DFT results

1. the gas-phase addition RuOF4 + HCl → Ru(OH)ClF4: transition-state theory with Eckart tunneling on ωB97M-V//ωB97X-D3(BJ) (remark: not checked against measurements; spin-contaminated; needs a change of spin, so may be far slower; may be far slower at low pressure) log10 of the HPL rate coefficient (cm³ molecule⁻¹ s⁻¹) on the triplet PES at 100 °C -29.8, log10 of the HPL rate coefficient (cm³ molecule⁻¹ s⁻¹) on the triplet PES at 200 °C -26.1, log10 of the HPL rate coefficient (cm³ molecule⁻¹ s⁻¹) on the triplet PES at 300 °C -23.6, log10 of the HPL rate coefficient (cm³ molecule⁻¹ s⁻¹) on the triplet PES at 400 °C -21.8
2. low-density a-InGaZnO4 (ρ = 4.75 g/cm³), O atom (neighbours Zn at 2.00 Å (which has 4 O), In at 2.03 Å (6 O), In at 2.09 Å (5 O); 3.78 Å from the defect) at an O vacancy (charge 0; the missing O was bonded to 3 In; nearest metals In at 1.9 Å, In at 2.1 Å, In at 2.4 Å, Ga at 3.3 Å and Ga at 3.6 Å): LAK ΔSCF on r2SCAN geometries (remark: not checked against measurements; a learned potential made the glass) ΔEB(O 1s) with respect to the pristine-film O average -0.96 eV
3. Si-rich a-SiN:H with 13 at.% H (Si52N56H16 model), reaction Si-N + H2O → Si-OH + H-N of one molecule with one Si-N bond, lowest found in a search over such bonds: r2SCAN+rVV10 (remark: this method missed its lab check on reaction energies; the glass is a bond-switching model; includes a lasting rearrangement of the glass) reaction energy relative to the gas-phase molecule and the pristine glass (negative = exothermic) -1.29 eV
4. H3PO4 attack on SiH(OH)2–OSiH3 (molecular model of hydridosilsesquioxane) in water with cleavage of the Si–O bond, 3 further explicit waters, etchant at 1 mol/L, associative path: LC-ωPBE-D3(BJ)/SMD//B3LYP-D4 (remark: this method missed its lab check) complexation free energy at 25 °C (reactant complex minus separated reactants) 18.7 kJ mol⁻¹, Gibbs energy of activation Δ‡G for TS1 measured from the isolated reactants (formation of the Si-O bond, 25 °C) 54.7 kJ mol⁻¹, ΔG of the first intermediate (adduct) vs. separated reactants at 25 °C 45.9 kJ mol⁻¹, free energy of the hydrogen-transfer transition state TS2 with respect to the isolated reactants at 25 °C 65.7 kJ mol⁻¹, G_rel of intermediate 2 (adduct, 25 °C, reference: reactants at infinite separation) 66.2 kJ mol⁻¹, Gibbs free energy of TS3 (Si-O bond cleavage) relative to the separated reactants at 25 °C 70.2 kJ mol⁻¹